* potassium hexafluoroprotactinate(V) (P3̄1c): r2SCAN+rVV10 V/N 18.8 A^3/atom